{"formula": "B4PNSb2", "sg": "R3m", "xc": "LDA", "volume [Å³/atom]": 13.2}